La4MgMo2O12 (space group C2/m) | r2SCAN+U | mass density 5.76 g/cm^3 | decomposition energy (negative if stable) 108 meV atom⁻¹
Nb12O29 (space group C2/m) | HSE06 hybrid DFT | mass density 4.59 g/cm^3 | decomposition energy (negative if stable) -4 meV atom⁻¹
Cu4(SO4)Te (space group P213) | r2SCAN meta-GGA | mass density 5.81 g/cm^3 | decomposition energy (negative if stable) 74 meV atom⁻¹ | E_coh 3.90 eV per atom
tetratin triphosphide (space group R-3m) | optB86b-vdW | mass density 5.77 g/cm^3 | decomposition energy (negative if stable) -15 meV atom⁻¹ | density of states at the Fermi level 0.27 per eV per atom; vs experiment: density = 5.87 g/cm³ (As3Sn4 type, X-ray diffraction)
ZrTi2Ge (space group Cmcm) | r2SCAN meta-GGA | mass density 5.97 g/cm^3 | decomposition energy (negative if stable) 4 meV atom⁻¹ | E_coh 5.35 eV per atom | density of states at the Fermi level 0.69 per eV per atom
Ba2In3Pt (space group Cm) | r2SCAN meta-GGA | mass density 7.34 g/cm^3 | decomposition energy (negative if stable) 48 meV atom⁻¹ | E_coh 3.51 eV per atom | density of states at the Fermi level 0.31 per eV per atom
DyFe4Si2 (space group Pnnm), spin polarisation off | r2SCAN meta-GGA | mass density 8.13 g/cm^3 | density of states at the Fermi level 1.437 per eV per atom
Hg2MgSe3 (space group Imm2) | r2SCAN+rVV10 | mass density 6.56 g/cm^3 | decomposition energy (negative if stable) 36 meV atom⁻¹ | E_coh 2.52 eV per atom
MgHgSe2 (space group Pmn21) | r2SCAN meta-GGA | mass density 5.71 g/cm^3 | decomposition energy (negative if stable) 16 meV atom⁻¹ | E_coh 2.66 eV per atom
ScNi2 (space group Fd-3m) | r2SCAN meta-GGA | mass density 6.71 g/cm^3 | decomposition energy (negative if stable) -65 meV atom⁻¹ | E_coh 4.93 eV per atom | density of states at the Fermi level 0.63 per eV per atom
N4Sc4Zr (space group Cm) | r2SCAN meta-GGA | mass density 4.66 g/cm^3 | decomposition energy (negative if stable) 39 meV atom⁻¹ | E_coh 6.45 eV per atom | density of states at the Fermi level 0.33 per eV per atom
B2SiW2 (space group Cmmm) | r2SCAN meta-GGA | mass density 13.00 g/cm^3 | decomposition energy (negative if stable) 214 meV atom⁻¹ | E_coh 6.74 eV per atom | density of states at the Fermi level 0.26 per eV per atom
C2GaNb4 (space group P6_3/mmc) | r2SCAN meta-GGA | mass density 7.73 g/cm^3 | decomposition energy (negative if stable) 13 meV atom⁻¹ | E_coh 6.87 eV per atom | density of states at the Fermi level 0.30 per eV per atom
Y3CuGeSe7 (space group P63) | r2SCAN+rVV10 | mass density 5.73 g/cm^3 | decomposition energy (negative if stable) -16 meV atom⁻¹ | E_coh 4.84 eV per atom; vs experiment: density = 5.773 g/cm³ (hexagonal, calculated from X-ray cell)
Cr4O9Ti2 (space group Cc) | r2SCAN+U | mass density 4.91 g/cm^3 | decomposition energy (negative if stable) 26 meV atom⁻¹
powellite (calcium molybdate) | r2SCAN meta-GGA | mass density 4.28 g/cm^3 | decomposition energy (negative if stable) -184 meV atom⁻¹ | E_coh 5.92 eV per atom; vs experiment: density = 4.34 g/cm³ (powellite, natural mineral, typical average)
CaGePt (space group Pnma) | r2SCAN meta-GGA | mass density 8.69 g/cm^3 | decomposition energy (negative if stable) -20 meV atom⁻¹ | E_coh 4.86 eV per atom | density of states at the Fermi level 0.41 per eV per atom
Pt3S2 (space group R32) | r2SCAN meta-GGA | mass density 12.63 g/cm^3 | decomposition energy (negative if stable) 390 meV atom⁻¹ | E_coh 4.64 eV per atom | density of states at the Fermi level 0.40 per eV per atom
BeCsSbSe3 (space group P2_1/c) | r2SCAN+rVV10 | mass density 4.50 g/cm^3 | decomposition energy (negative if stable) 33 meV atom⁻¹ | E_coh 3.44 eV per atom
OScTi (space group P4/nmm) | DFT (PBEsol) | mass density 4.65 g/cm^3 | decomposition energy (negative if stable) 5 meV atom⁻¹ | density of states at the Fermi level 0.60 per eV per atom
Zr3AlO (space group Pm-3m) | DFT (PBEsol) | mass density 6.17 g/cm^3 | decomposition energy (negative if stable) 108 meV atom⁻¹ | density of states at the Fermi level 1.36 per eV per atom
anti-rutile dititanium nitride, spin polarisation off | r2SCAN meta-GGA | mass density 4.95 g/cm^3 | E_coh 6.18 eV per atom | density of states at the Fermi level 0.454 per eV per atom; vs experiment: Ti2N (P42/mnm): density = 4.913 g/cm³ (X-ray density)
C3Ta2Zr2 (space group C2/m) | r2SCAN meta-GGA | mass density 10.21 g/cm^3 | decomposition energy (negative if stable) 28 meV atom⁻¹ | E_coh 8.01 eV per atom | density of states at the Fermi level 0.31 per eV per atom
telluronevskite (Bi3TeSe2) (space group P-3m1) | HSE06 hybrid DFT | mass density 7.73 g/cm^3 | decomposition energy (negative if stable) 8 meV atom⁻¹